Computed values

Compound; Symmetry; Method; Remark; Formation energy referenced to the P6/mmm phases of LaPt3Al2 and LaCo3Al2 [meV/atom]
LaCoPt2Al2; Cccm; DFT (PBEsol); doubtful: the cell and its end members may not have kept one structure; -31.82